Ti2LaPbO6 (R32) | DFT (PBEsol) | DOS within ~0.2 eV of EF 0.292 states/eV per atom